Simulation summary

orthorhombic antipolar polymorph of HfO2 with Pbca symmetry, clamped to the polar phase's (011) plane at +3% biaxial strain, in its own lowest orientation
functional: r²SCAN+rVV10
remark: not checked against measurements
total energy relative to the ferroelectric orthorhombic (Pca2_1) film: 3.6 meV per formula unit

the gas-phase reaction HfCpCl3 + SiH(OSiH3)3 → Hf(Si(OSiH3)3)Cl3 + CpH, second reactant: a molecular model of a hydride; surface modeled: silica
functional: transition-state theory with Eckart tunneling on ωB97M-V//ωB97X-D3(BJ)
remark: not checked against measurements; another of the model's groups binds in the highest saddle, which may lie too low
log10 P_rxn (per collision, T = 100 °C, high-pressure limit): -40.2
log10 P_rxn (per collision, T = 200 °C, high-pressure limit): -33.3
log10 P_rxn (per collision, T = 300 °C, high-pressure limit): -28.7
log10 P_rxn (per collision, T = 400 °C, high-pressure limit): -25.5

a-InZnO (In:Zn = 1:3), In atom (bonded to 6 O at 2.14 to 2.36 Å), defect-free, quenched sample 4
functional: HSE06 on r²SCAN geometries
remark: such values missed their lab check, which had only other elements; a learned potential made the glass
¹¹⁵In nuclear quadrupole coupling constant (C_Q): -186 MHz

gas-phase reaction Ti(NMe2)3(NiPr2) → Ti(NHiPr)(NMe2)3 + propene
functional: r²SCAN-D4//PBE0-D3(BJ)
remark: not checked against measurements
one-step enthalpic barrier at 298 K: 264.2 kJ/mol

InP, Be at the In position, charge -1, no free-carrier scattering, 1e20 defects/cm³
functional: r²SCAN + T-matrix and Boltzmann transport
remark: this method missed its lab check on dopants that give free carriers; the defect's scattering is probably a little low
average rate of phonon scattering by defects at 0.5 THz: 0.052 ns⁻¹
average rate of phonon scattering by defects at 1 THz: 1.1 ns⁻¹
average rate of phonon scattering by defects at 1.5 THz: 7.8 ns⁻¹
average rate of phonon scattering by defects at 2 THz: 35 ns⁻¹
average rate of phonon scattering by defects at 3 THz: 76 ns⁻¹

amorphous SiO2 with 4.1 OH per nm², reaction O-[C3H9Si]* + Hf(NEtMe)4 → O-Hf(NEtMe)3* + [C3H9Si]NEtMe (Hf(NEtMe)4 = tetrakis(ethylmethylamido)hafnium) at a full inhibitor layer of (dimethylamino)trimethylsilane (bound by SiMe3(NMe2) + H* → SiC3H9* + C2H7N; 2.8 per nm²), less one molecule per cell,, 1.45 nm² cell, gas at 10 Pa
functional: transition-state theory on rev-vdW-DF2//r²SCAN+rVV10
remark: not checked against measurements; one patch of a glass that a learned potential made; other bonds change too; the slab has a lower form; with estimated vibrations
log₁₀ of the net reaction rate per surface site (s⁻¹) at 150 °C, side reactions ignored: -30.3
log₁₀ of the net reaction rate per surface site (s⁻¹) at 250 °C, side reactions ignored: -26.0
log₁₀ of the net reaction rate per surface site (s⁻¹) at 350 °C, side reactions ignored: -23.1

bare RuAl (110) substrate, Cl atom (bonded to Al, and to Ru of the surface; one of 2 alike) of intact adsorbed AlCl3, coverage 1.00 per nm²
functional: r²SCAN ΔSCF on r²SCAN+rVV10 geometries
remark: its lab check passed, but had no case like this; at best metastable, as a reacted form is lower
Cl 2p3/2 core-level binding energy relative to E_F (calibrated against one experimental peak): 198.86 eV

Cl substituting for Si at the metastable form of the coincidence interface of Si-terminated NiSi2(111) with O-terminated α-quartz SiO2(0001), substituting on the most open Si site, one solute atom per 0.88 nm², matched at 7:4 surface cells, rotated by 19.1°, SiO2 strained by 2.4% and 2.4%
functional: DFT (r2SCAN)
remark: not checked against measurements; an idealized interface, with no sites tried inside the SiO2; the partner has distorted; the clean interface may be only metastable; the solute relaxes over 1 Å off that site
bulk-to-segregation-site energy difference for the solute, substitutional in bulk NiSi2 as reference (negative = exothermic segregation): -3.60 eV

amorphous Si3N4 with 4.3 NH2 and 4.3 NH per nm², reaction N-H* + Ru(chd)(CO)3 → N-Ru(CO)3(chd·H)* (Ru(chd)(CO)3 = tricarbonyl(1,3-cyclohexadiene)ruthenium), 1.16 nm² cell
functional: ωB97M-V//r²SCAN+rVV10
remark: r2SCAN+rVV10 missed its lab check on barriers; a lower path may exist; its edge-sharing tetrahedra may be unusually reactive; one patch of a glass that a learned potential made; the slab has a lower form
activation barrier from the adsorbed state: 2.53 eV
transition-state energy relative to the separated reactants: 1.67 eV

ion-pair production in the gas phase (e + GeCl(OH) → GeCl⁺ + OH⁻ + e)
functional: r²SCAN-D4//ωB97X-D3(BJ)
remark: not checked against measurements
thermodynamic threshold energy at 0 K: 10.25 eV

gaseous InCl(PH3), name: chloro(phosphine)indium
functional: ωB97X-D3(BJ)
distance between In and Cl: 2.441 Å
distance between In and P: 3.241 Å
Cl–In–P interatomic angle: 71 deg

reaction Ni(acac)* + H* → Ni* + Hacac* on Ni(111), Hacac: acetylacetone (enol), acac: acetylacetonate
functional: rev-vdW-DF2
remark: this method missed its lab check; the saddle is only one stage's, and another may be higher; DFT didn't follow the whole path
activation energy relative to the separately adsorbed reactants: 1.26 eV

Mo in place of Nb at the 180° domain wall on (11-20) in R3c LiNbO3, the Y wall, charge +1, defect at (0, 0, 0) of the non-polar parent's rhombohedral cell, one defect per 82 Å² of wall
functional: r²SCAN+rVV10
remark: not checked against measurements; uncorrected for its images' field, which can attract the wall
barrier to the wall stepping through the defect in the more favorable direction: 0.256 eV
barrier to the wall stepping through the defect in the less favourable direction: 0.257 eV
overall barrier to wall passage through the defect, lower-barrier direction: 0.282 eV
E_a for domain-wall motion past the defect (overall, hard direction): 0.282 eV

Rh6CaAs4 (P-6m2, hexagonal), r2SCAN structure
functional: r²SCAN + SOC + Boltzmann transport with a constant mean free path
remark: the same calculation in r2SCAN missed its lab check
ordinary Hall coefficient for B ∥ a and ω_cτ ≪ 1 at 295 K (R_H < 0 for electrons): -0.927 ×10⁻¹⁰ m³/C
ordinary weak-field Hall coefficient at 295 K with the field along the c axis (negative for electron-like carriers): 2.75 ×10⁻¹⁰ m³/C
direction-averaged initial slope dρ_H/dB of the ordinary Hall resistivity at 295 K (negative if electron-like): 0.300 ×10⁻¹⁰ m³/C

solid Zr(C9H20N3)2Cl2 (C9H20N3 has SMILES CCN=C([N-]C(C)(C)C)N(C)C), molecular crystal, space group P21/c, 4 formula units per primitive cell, an ordered model of a disordered crystal
functional: PBE0-D4//rev-vdW-DF2
remark: the same calculation in rev-vdW-DF2 missed its lab check on differences between like compounds
sublimation energy at 0 K without ZPE: 133.3 kJ/mol
enthalpy of sublimation at 298 K, estimated as the static sublimation energy minus 2RT: 128.4 kJ/mol
DFT-D4 dispersion term in the electronic sublimation energy: 136.0 kJ/mol

W (Im-3m, cubic), Nb substituting for W at the unstable stacking fault for 1/2[1-11] slip on (110)
functional: DFT (r2SCAN)
Bader charge of Nb at the site nearest the fault plane: 0.81 e
distance between niobium and its closest atom, for Nb on the site nearest the fault plane: 2.766 Å
Bader charge of Nb far from the fault: 0.84 e
nearest-neighbor distance of Nb far from the fault: 2.76 Å
V_rel (far from the fault): 1.7 Å3

a-InGaZnO (In:Ga:Zn = 5:1:6), In atom (bonded to 5 O; 3.97 Å from the defect) at an O vacancy holding one H (charge -1; as H on metal; the missing O was bonded to 1 In, 1 Ga and 2 Zn; nearest metals Zn at 1.9 Å, Ga at 1.9 Å, In at 2.2 Å, Zn at 2.3 Å and Zn at 3.4 Å)
functional: DFT (r2SCAN)
remark: such values missed their lab check, which had only other elements; a learned potential made the glass; it may ionize in a larger cell; metals trap two of the electrons, and in HSE06 such forms are almost never as stable as charge +1; the sign means little, as η is near 1
¹¹⁵In nuclear quadrupole coupling constant (C_Q): 144 MHz
η (EFG): 1

Cu (Fm-3m, cubic), substitutional Cl-S pair (both on Cu sites), 108-site supercell, 3.39 Å apart, on lattice sites 3.57 Å apart, sharing 4 host neighbours
functional: DFT (r2SCAN)
change in relaxation volume upon pair formation: 0.0 Å3
maximum displacement d_max of the host atoms: 0.13 Å
Bader charge on Cl: -0.62 e
minimum Cl-Cu distance: 2.56 Å
Cl off-site displacement: 0.12 Å
Bader charge on S: -0.78 e

InGaZnO4 quenched into the amorphous state at 3 K ps⁻¹, O atom (bonded to 1 In and 2 Ga at 1.85 to 2.10 Å), defect-free, quenched sample 5
functional: LAK on r²SCAN geometries
remark: such values missed their lab check; a learned potential made the glass
oxygen-17 quadrupolar coupling C_Q: 2.93 MHz

Al3Mo (C2/m, monoclinic)
functional: r²SCAN+rVV10//rev-vdW-DF2
formation energy per atom: -0.35 eV per atom

gaseous GaF2(OH), name: difluoro(hydroxo)gallium
functional: ωB97M-V without VV10//ωB97X-D3(BJ)
electric dipole moment: 2.04 D

an isolated pair of neutral Ca and Fe atoms, lowest electronic state found, classical scattering by the repulsive part of the potential, by centre-of-mass energy
functional: scalar-relativistic PBE0
remark: not checked against measurements
cross section for momentum transfer at an energy of 100 eV: 2.93 Å²
cross section for momentum transfer at an energy of 300 eV: 1.79 Å²
cross section for momentum transfer at an energy of 1000 eV: 0.976 Å²
cross section for momentum transfer at an energy of 3000 eV: 0.473 Å²

(La_Hf, V_O) defect pair at the 180° domain wall parallel to (100) in the polar orthorhombic Pca2₁ phase of HfO2, with the tetragonal pattern reversed and the polar layers in register, charge +1, defect at (0, 0, 0) and (0.25, -0.25, 0.25) of the non-polar parent's cell, 3-fold O site, one defect per 51 Å² of wall, wall moving with oxygen crossing the cation plane
functional: LDA on r²SCAN+rVV10 geometries
remark: not checked against measurements
domain-wall motion barrier without the defect, for the same wall area: 0.124 eV

bixbyite In2O3 (Ia-3, cubic), In vacancy adjacent to the H interstitial, charge -2, on the In site with 6 O at 2.13 to 2.23 Å, atom: In with 6 O at 2.08 to 2.26 Å, 3.3 Å from the defect
functional: DFT (r2SCAN)
ground-state q_Bader(In): 1.94 e
In Bader charge variation ΔQ with respect to the perfect lattice: 0.00 e

Si-doped tetragonal ZrO2 (P42/nmc) with 6.25% of the cation sites substituted, clamped to the polar phase's (111) plane at -3% biaxial strain, in its own lowest orientation, one quasi-random Zr30Si2O64 cell
functional: DFT-PBEsol
remark: the same calculation in r2SCAN+rVV10 missed its lab check; the tetragonal cell is distorted, and is tetragonal only on average
energy relative to the antipolar Pbca film: -85.0 meV per formula unit

Si dangling bond (backed by two O and one Ge) with P in place of the Si near the interface of SiO2 on Ge(001), 1.1 Å into the amorphous SiO2 from interface 2
functional: DFT (r2SCAN)
remark: one site in one model; not checked against measurements
passivation reaction energy (negative if exothermic) exchanging atoms with black P and Si (Fermi level at mid-gap of Ge): 1.31 eV

the reaction CH3CH2CH3* → CH3CHCH3* + H* on N/Ti-terminated TiN(100)
functional: RPBE//rev-vdW-DF2
remark: not checked against measurements
energy change of the surface reaction, each species adsorbed on its own: 1.31 eV

AlN, Se at the N position, charge -1, no free-carrier scattering, averaged over directions
functional: HSE06 (partly with r²SCAN force constants) + T-matrix and Boltzmann transport
remark: the same calculation in r2SCAN missed its lab check on dopants that give free carriers; the defect's scattering is probably a little low
defect density required to reduce the lattice thermal conductivity by 10% at 300 K: 2.5e+18 cm^-3
defect density required to reduce the lattice thermal conductivity by 50% at 300 K: 3.8e+19 cm^-3

amorphous In-Ga oxide (In:Ga = 1:5), random atom, defect-free
functional: LAK ΔSCF on r²SCAN geometries
remark: not checked against measurements; a learned potential made the glass
In 3d chemical shift with respect to the average In 3d binding energy in the defect-free film, highest of 4 sites: 0.39 eV
1-sigma scatter of the indium 3d core-electron binding energy shift (ΔCEBE) across 4 sites: 0.35 eV
mean shift in O 1s core-electron binding energy (ΔCEBE) across 16 sites, measured from the oxygen average in the defect-free film: -0.08 eV
shift in O 1s core-electron binding energy (ΔCEBE) from the O average of the film without defects, minimum of 16 sites: -0.87 eV
O 1s chemical shift with respect to the average O 1s binding energy in the defect-free film, highest of 16 sites: 0.77 eV
1-sigma scatter of the oxygen 1s core-electron binding energy shift (ΔCEBE) across 16 sites: 0.40 eV

Si0.5Ge0.5(100)-(2×1), with one H on each dimer atom, etch step (*Ge)(*Si)SiH2 + H(g) → (*Ge)SiH3 + *Si• (H• breaking the Si-Si back bond; once the site has reacted with 1 H2), at a site with one Si that starts bonded to H at 1.49, H at 1.49, Si at 2.35 and Ge at 2.39 Å, whose 2.35 Å bond breaks, 1.22 nm² cell
functional: r²SCAN+rVV10
remark: not checked against measurements; one random arrangement of the alloy
ΔE (separated reactants → product): -1.09 eV

IrF adspecies on the Si-terminated (011) surface of IrSi (cell axes b < a < c)
functional: optB88-vdW//rev-vdW-DF2
remark: the same calculation in rev-vdW-DF2 missed its lab check
formation energy with Ir(s), HF(g) and H2(g) as reference states: 0.46 eV

Al6Re (Cmcm), jump of one host Al atom into a neighboring Al vacancy, 2.69 Å jump with fractional vector 0, 0, 0.3, from the 8f Al site to an equivalent one
functional: DFT-PBEsol
remark: not checked against measurements
activation barrier for the jump: 0.42 eV